First-principles data

Compound & Space group & Case & Functional & Remark & Result \\
\hline
a-InGaZnO4 (low density, 5.24 g/cc) & - & O atom (neighbours Ga at 1.88 Å (which has 4 O), In at 2.10 Å (6 O), Zn at 2.22 Å (5 O), In at 2.36 Å (5 O); 2.82 Å from the defect) at an O vacancy (charge +2; the missing O was bonded to 1 In, 1 Ga and 2 Zn; nearest metals In at 2.3 Å, Zn at 2.4 Å, Zn at 2.5 Å, Ga at 2.8 Å and Zn at 3.4 Å) & LAK ΔSCF on r²SCAN geometries & not checked against measurements; a learned potential made the glass; without the cell's charged background, about 0.2 eV higher per unit of positive charge & core-electron binding energy shift ΔCEBE of O 1s from the O mean in the defect-free film 0.31 eV \\
Si(001)–HfO2 interface & - & O atom (bonded to 3 Hf at 2.02 to 2.18 Å; 3.6 Å from the defect's centre; 3.0 Å into the amorphous HfO2 from the interface) at an O vacancy (charge 0; 0.9 Å into the amorphous HfO2 from the interface) in a stack & HSE06 ΔSCF & atoms' shifts narrowly missed their lab check; one small model of the interface & ΔBE(O 1s) vs. the interior mean of defect-free amorphous HfO2 0.02 eV \\
(001)-oriented monoclinic HfO2 between (001)-oriented Ti3AlC electrodes & - & O atom (bonded to 1 Ti at 1.90 Å and 2 Hf at 2.02 to 2.04 Å; 1.8 Å into the monoclinic HfO2(001) from the electrode's outer plane) in a stack & r²SCAN ΔSCF & atoms' shifts narrowly missed their lab check; one small model of the interface; the stack's own moments are left out; the shift's zero is unsure by a few tenths of an eV & O 1s binding energy shift relative to the average in monoclinic HfO2(001) at 3 to 5.5 Å from the metal -0.72 eV \\
monoclinic HfO2 & P21/c & In on Hf's site next to a vacancy of O, charge -1, on the O site with 3 Hf at 2.04 to 2.14 Å, atom: O with 2 Hf at 2.01 to 2.09 Å and 1 In at 2.18 Å, 2.2 Å from the defect & HSE06 ΔSCF on r²SCAN geometries & such values missed their lab check & O 1s XPS chemical shift vs. the equivalent site in the defect-free crystal -0.67 eV; O 1s XPS chemical shift vs. the mean of all oxygen sites in the defect-free crystal -0.93 eV \\
monoclinic HfO2(010) slab contacted on both sides by TiN(001), with a surplus of 3.7 O atoms nm⁻² & - & O atom (bonded to 1 Ti at 1.81 Å and 1 Hf at 1.97 Å with an angle of 122°; 2.5 Å from the defect's centre; 1.9 Å into the monoclinic HfO2(010) from the electrode's outer plane) at interstitial F (2.6 Å into the monoclinic HfO2(010) from the electrode's outer plane) in a stack & LAK ΔSCF on r²SCAN geometries & atoms' shifts narrowly missed their lab check; one small model of the interface; includes a wider rearrangement of the stack & defect-induced shift in the O 1s binding energy of the same atom -0.59 eV \\
orthorhombic Hf0.5Zr0.5O2 between TiN(111) electrodes with 5.6 more O per nm² & - & O atom (bonded to 2 Zr at 2.08 to 2.28 Å and 2 Hf at 2.16 to 2.21 Å; 2.4 Å from the defect's centre; 4.1 Å into the orthorhombic Hf0.5Zr0.5O2 from the electrode's outer plane that the polarization points away from) at an O vacancy (3.8 Å into the orthorhombic Hf0.5Zr0.5O2 from the electrode's outer plane that the polarization points away from) in a stack & r²SCAN ΔSCF & atoms' shifts narrowly missed their lab check; one small model of the interface; the oxide has a head-to-head domain wall & defect-induced shift in the O 1s binding energy of the same atom 0.08 eV \\
a-InGaO (In:Ga = 3:1) & - & O atom (neighbours Ga at 1.86 Å (which has 4 O), In at 2.07 Å (5 O), In at 2.08 Å (5 O); 3.33 Å from the defect) at an O vacancy holding one H (charge +1; as H on metal; the missing O was bonded to 3 In and 1 Ga; nearest metals In at 2.1 Å, In at 2.4 Å, In at 2.5 Å, Ga at 3.2 Å and Ga at 3.4 Å) & HSE06 ΔSCF on r²SCAN geometries & not checked against measurements; a learned potential made the glass; includes a lasting rearrangement of the glass; without the cell's charged background, about 0.2 eV higher per unit of positive charge & core-electron binding energy shift ΔCEBE of O 1s from the O mean in the defect-free film 0.35 eV \\
amorphous multicomponent oxide with In, Ga and Zn cations in a mole ratio of 2:1:2 & - & O atom (neighbours Ga at 1.80 Å (which has 4 O), In at 2.11 Å (5 O), In at 2.17 Å (5 O); 1.6 Å from the defect) at an O vacancy (charge +2; the missing O was bonded to 2 In, 1 Ga and 1 Zn; nearest metals Zn at 2.0 Å, Ga at 2.4 Å, In at 2.4 Å, In at 2.4 Å and Zn at 3.2 Å) & r²SCAN ΔSCF & not checked against measurements; a learned potential made the glass; includes a lasting rearrangement of the glass; without the cell's charged background, about 0.2 eV higher per unit of positive charge & core-electron binding energy shift ΔCEBE of O 1s from the O mean in the defect-free film 0.78 eV \\
cubic indium sesquioxide & - & F_i-H_i associate, charge 0, atom: O with 1 H at 0.98 Å, 3 In at 2.13 to 2.25 Å, 1 F at 2.51 Å and 2 O at 2.64 to 2.65 Å, 1.0 Å from the defect & HSE06 ΔSCF on r²SCAN geometries & such values missed their lab check & O 1s core-level shift relative to the perfect crystal 1.53 eV \\
a-GaZnO (Ga:Zn = 1:5) & - & O atom (neighbours Zn at 1.87 Å (which has 4 O), Zn at 1.88 Å (3 O), Zn at 1.94 Å (4 O); 2.78 Å from the defect) at interstitial H (charge -1; as H on metal; nearest metals Zn at 1.6 Å, Zn at 1.8 Å, Zn at 1.9 Å, Zn at 3.3 Å and Zn at 3.4 Å) & HSE06 ΔSCF on r²SCAN geometries & not checked against measurements; a learned potential made the glass; usually not the lowest form at this charge; without the cell's charged background, about 0.2 eV higher per unit of positive charge & core-electron binding energy shift ΔCEBE of O 1s from the O mean in the defect-free film -0.56 eV \\
amorphous multicomponent oxide with In, Ga and Zn cations in a mole ratio of 1:1:4 & - & O atom (neighbours Ga at 1.82 Å (which has 4 O), Zn at 1.94 Å (4 O), Zn at 2.02 Å (4 O); 2.57 Å from the defect) at interstitial H (charge -1; as H on metal; nearest metals Zn at 1.6 Å, Zn at 1.8 Å, In at 2.9 Å, Zn at 3.0 Å and In at 3.3 Å) & LAK ΔSCF on r²SCAN geometries & not checked against measurements; a learned potential made the glass; usually not the lowest form at this charge; without the cell's charged background, about 0.2 eV higher per unit of positive charge & core-electron binding energy shift ΔCEBE of O 1s from the O mean in the defect-free film -0.48 eV \\
amorphous multicomponent oxide with In, Ga and Zn cations in a mole ratio of 1:4:1 & - & O atom (neighbours Ga at 1.78 Å (which has 4 O), Ga at 1.79 Å (4 O); 2.95 Å from the defect) at an O vacancy holding one H (charge -1; as H on metal; the missing O was bonded to 3 Ga; nearest metals Ga at 1.5 Å, Ga at 1.6 Å, Ga at 2.1 Å, Ga at 2.7 Å and Ga at 3.4 Å) & r²SCAN ΔSCF & not checked against measurements; a learned potential made the glass; metals trap two of the electrons, and in HSE06 such forms are almost never as stable as charge +1; without the cell's charged background, about 0.2 eV higher per unit of positive charge & core-electron binding energy shift ΔCEBE of O 1s from the O mean in the defect-free film -0.71 eV \\